First-principles data

dissociation of adsorbed N2 into 2 adsorbed N atoms on Rh(111) at an O precoverage of 9.9 nm⁻², supercell area of 1.01 nm²
functional: harmonic transition-state theory on RPBE//rev-vdW-DF2
remark: the barrier may be too high, as the path starts above the reactants' lowest state; the layer rearranges into a higher form than its reference, and a lower one may exist; the search may have missed a lower arrangement of the layer
log10(kf/s⁻¹) at 200 °C: -38.2
log10(kf/s⁻¹) at 300 °C: -30.0
log10(kf/s⁻¹) at 400 °C: -24.2
base-10 logarithm of the reaction probability per incident gas molecule at 300 °C, if not blocked by the layer: -43.8

the reaction Mo(acac)* → Mo* + acac* on Mo(321), acac: acetylacetonate
functional: harmonic transition-state theory on r2SCAN+rVV10//rev-vdW-DF2
remark: the same calculation in rev-vdW-DF2 missed its lab check on barriers
log10(kf/s⁻¹) at 200 °C: 6.6
log10(kf/s⁻¹) at 300 °C: 7.8
log10(kf/s⁻¹) at 400 °C: 8.7
log10 of the reverse rate coefficient in s⁻¹ per surface site at 300 °C, for unit coverages of the reacting species: 8.3

BHCl(ads) → BCl(ads) + H(ads) on the Ir(111) surface
functional: harmonic transition-state theory on r2SCAN+rVV10//rev-vdW-DF2
remark: the same calculation in rev-vdW-DF2 missed its lab check on barriers; the saddle is mainly another motion than the bond's breaking
log10(kf/s⁻¹) at 200 °C: 12.0
log10(kf/s⁻¹) at 300 °C: 12.2
log10(kf/s⁻¹) at 400 °C: 12.3
log10 of the reverse rate coefficient in s⁻¹ per surface site at 300 °C, for unit coverages of the reacting species: 1.9

reaction SiF* → F* + Si* on Si-terminated C54-TiSi2(111) precovered with 8.8 Si per nm², supercell area of 1.36 nm²
functional: harmonic transition-state theory on rev-vdW-DF2
remark: this method missed its lab check on clean surfaces' barriers
log10(kf/s⁻¹) at 200 °C: 2.1
log10(kf/s⁻¹) at 300 °C: 4.0
log10(kf/s⁻¹) at 400 °C: 5.3
log10 of the reverse rate coefficient in s⁻¹ per surface site at 300 °C, for unit coverages of the reacting species: 4.7

surface reaction CO(ads) → C(ads) + O(ads) on Ru(10-15) with CO preadsorbed at a coverage of 8.9 nm⁻², supercell area of 1.35 nm²
functional: harmonic transition-state theory on optB88-vdW//rev-vdW-DF2
remark: the same calculation in rev-vdW-DF2 missed its lab check on clean surfaces' barriers; the layer rearranges into a higher form than its reference, and a lower one may exist; the search may have missed a lower arrangement of the layer
log10(kf/s⁻¹) at 200 °C: 1.0
log10(kf/s⁻¹) at 300 °C: 3.0
log10(kf/s⁻¹) at 400 °C: 4.5
log10 of the reverse rate coefficient in s⁻¹ per surface site at 300 °C, for unit coverages of the reacting species: 4.2

elementary step COH* → OH* + C* on Al3Sc(111) with mixed Al/Sc termination
functional: harmonic transition-state theory on RPBE//rev-vdW-DF2
remark: no saddle, as the path falls straight to the products
log10(kf/s⁻¹) at 200 °C: 6.7
log10(kf/s⁻¹) at 300 °C: 7.8
log10(kf/s⁻¹) at 400 °C: 8.6

surface decomposition of BBB* to B2* + B* on the Al termination of θ-CuAl2(001)
functional: harmonic transition-state theory on r2SCAN+rVV10//rev-vdW-DF2
remark: the same calculation in rev-vdW-DF2 missed its lab check on barriers; the saddle has no imaginary mode on a rigid slab
log10(kf/s⁻¹) at 200 °C: 4.2
log10(kf/s⁻¹) at 300 °C: 5.8
log10(kf/s⁻¹) at 400 °C: 6.8
log10 of the reverse rate coefficient in s⁻¹ per surface site at 300 °C, for unit coverages of the reacting species: 8.3

CH3C(C)CH3* dissociation to CH3C(C)CH2* + H* on the CoAl(110) surface exposing both Al and Co
functional: harmonic transition-state theory on r2SCAN+rVV10//rev-vdW-DF2
remark: the same calculation in rev-vdW-DF2 missed its lab check on barriers; the slab's lower magnetic state isn't used
log10(kf/s⁻¹) at 200 °C: 2.1
log10(kf/s⁻¹) at 300 °C: 3.9
log10(kf/s⁻¹) at 400 °C: 5.2
log10 of the reverse rate coefficient in s⁻¹ per surface site at 300 °C, for unit coverages of the reacting species: 1.6

conversion of MoO(NH)(OH)* and H* to MoO(NH)* and H2O* on the mixed Mo–N termination of β-Mo2N(001)
functional: harmonic transition-state theory on rev-vdW-DF2
remark: this method missed its lab check on barriers
log10 of the forward reaction rate per site in s⁻¹ at unit coverages and 200 °C: -0.3
log10 of the forward reaction rate per site in s⁻¹ at unit coverages and 300 °C: 2.1
log10 of the forward reaction rate per site in s⁻¹ at unit coverages and 400 °C: 3.8
log10 of the reverse rate coefficient in s⁻¹ per surface site at 300 °C, for unit coverages of the reacting species: 8.0

the reaction NH3* + I* → NH2* + HI* on Cu(111)
functional: harmonic transition-state theory on RPBE//rev-vdW-DF2
remark: only an estimate, as no saddle converged
log10 of the forward reaction rate per site in s⁻¹ at unit coverages and 200 °C: -9.0
log10 of the forward reaction rate per site in s⁻¹ at unit coverages and 300 °C: -5.2
log10 of the forward reaction rate per site in s⁻¹ at unit coverages and 400 °C: -2.5
log10 of the reverse rate coefficient in s⁻¹ per surface site at 300 °C, for unit coverages of the reacting species: 12.3

reaction Mo((CH3)3CN)2* → Mo(CH3C(CH2)(CH3)N)((CH3)3CN)* + H* on Si-terminated hexagonal MoSi2(10-11)
functional: harmonic transition-state theory on optB88-vdW//rev-vdW-DF2
remark: the same calculation in rev-vdW-DF2 missed its lab check on barriers
log10(kf/s⁻¹) at 200 °C: -0.5
log10(kf/s⁻¹) at 300 °C: 1.8
log10(kf/s⁻¹) at 400 °C: 3.5
log10 of the reverse rate coefficient in s⁻¹ per surface site at 300 °C, for unit coverages of the reacting species: -1.2

loss of one Cl atom from adsorbed SiHCl3 to the surface, forming SiHCl2* and Cl*, on Si-terminated Mo5Si3(110)
functional: harmonic transition-state theory on rev-vdW-DF2
remark: this method missed its lab check on barriers
log10(kf/s⁻¹) at 200 °C: 8.6
log10(kf/s⁻¹) at 300 °C: 9.2
log10(kf/s⁻¹) at 400 °C: 9.6
log10 of the reverse rate coefficient in s⁻¹ per surface site at 300 °C, for unit coverages of the reacting species: -7.3
reactive sticking coefficient at 300 °C (log10): -3.6

TaBr5* + SiI3* -> TaBr4* + SiBrI3* on Si-terminated TaSi2 (10-12)
functional: harmonic transition-state theory on r2SCAN+rVV10//rev-vdW-DF2
remark: the same calculation in rev-vdW-DF2 missed its lab check on barriers; the barrier may be far too high, as the path may not begin at the reactant's lowest pose; only an estimate, as no saddle converged
log10 of the forward reaction rate per site in s⁻¹ at unit coverages and 200 °C: 1.6
log10 of the forward reaction rate per site in s⁻¹ at unit coverages and 300 °C: 3.6
log10 of the forward reaction rate per site in s⁻¹ at unit coverages and 400 °C: 5.0
log10 of the reverse rate coefficient in s⁻¹ per surface site at 300 °C, for unit coverages of the reacting species: 8.3